Computed values

r2SCAN gives Hf3Os2Pb2 (I4/mmm) a volume of 21 Å³/atom.

r²SCAN+U gives NaSr39Cu15ThO64 (P1) a volume of 14 Å³/atom.

r2SCAN predicts that TlBe$_{31}$AsTe$_{31}$ (P1) has a volume of 23 Å³/atom.

r2SCAN predicts that Ti$_{2}$V$_{4}$C$_{5}$ (C2/m) has a volume of 10 Å³/atom.